Simulation summary

Nb$_{2}$MoWPt$_{2}$Al$_{10}$ [Fmm2, #42] by MS-B86bl (remark: doubtful: it includes the strain energy of another functional's geometry) => ΔE$_{mix}$ vs. Pmm2 NbMoPtAl$_{5}$ and Pmm2 NbWPtAl$_{5}$ -0.617 meV atom⁻¹